When TiNi9In2 (space group P4/mmm) is calculated with r²SCAN, the V/N is 12.2 Å^3/atom.
When monoclinic Ca<sub>2</sub>Zn<sub>3</sub>Ga<sub>2</sub> (space group C2/m) is calculated with r²SCAN, the unscreened Drude plasma energy is 5.22 eV, the lowest bare plasma energy over all polarisations is 3.84 eV, the lowest plasmon frequency is 12.50 eV, the localized surface plasmon resonance quality factor −ε<sub>1</sub>/ε<sub>2</sub> at 633 nm is 0.56, the solar absorptivity of the opaque material is 33 % and the VLT (10 nm film) is 25 %.